Calculated properties

DFT (r2SCAN) run on a-ZrO2-La2O3-Y2O3-HfO2 (22.2 mol% HfO2, 18.3 mol% La2O3 and 12.4 mol% Y2O3, balance ZrO2) (remark: a learned potential made the glass) finished: static k value = 23.8
r2SCAN with HSE06's shift run on a-Hf0.85Si0.1Ta0.05O2.025 (remark: a learned potential made the glass) finished: calculated Tauc-plot optical bandgap = 5.33 eV, RI at 633 nm = 2.079